Calculated properties

ordered Ga0.5Al0.5Sb in P-4m2, K-for-Ga substitution, ordered alloy by r²SCAN+rVV10 -> nearest-neighbor K-Sb distance (charge state 0) 3.08 Å, K displacement from the ideal lattice site, charge state 0 1.13 Å, nearest-neighbor K-Sb distance (charge state -2) 3.08 Å, K displacement from the ideal lattice site, charge state -2 1.25 Å